DFT results

Crystal & Symmetry & Case & Functional & Remark & Result \\
\hline
Ga2SiV5 & I4/mcm & Al substituting for Ga, 25% Al-doped & DFT-HSE06 & - & density of states within about 0.4 eV of the Fermi energy 0.402 states/eV per atom \\
SSb3Sc5 & P63/mcm & In substituting for Sc (8-fold site), 10% In-doped & r2SCAN+SOC & - & density of states within about 0.4 eV of the Fermi energy 0.665 states/eV per atom \\
GaInO4Zn & R3m & Mn substituting for In, substitution level 1/7 & DFT-HSE06 & - & theoretical energy of the lowest unoccupied state relative to the highest occupied state 2.391 eV; total spin moment per cell 4 μB; max. atomic spin moment ms 3.616 μB \\
Mn4NbZr & P-3m1 & - & HISS & doubtful: the cells may be in different spin or electronic states, so their differences needn't come from the stated change & density of states within about 0.4 eV of the Fermi energy 0.512 states/eV per atom \\
Au6MgPd(110) surface & Fmmm & slab thickness = 9.3 Å & EAM (force field) & - & surface energy σ 0.9 J m⁻² \\
Al2NiTi(11-20) surface & P3m1 & slab thickness = 7.0 Å & DFT-HSE06 & doubtful: it includes the strain energy of another functional's geometry & surface energy σ 1.3 J m⁻² \\
CoPTe & P213 & - & mTASK & - & electron effective mass m* 2.62 m₀ \\
NbRh & - & (101) film, about 11 Å thick, with Ta for the outermost Nb & DFT-r2SCAN & - & density of states within about 0.2 eV of the Fermi energy 0.605 states/eV per atom \\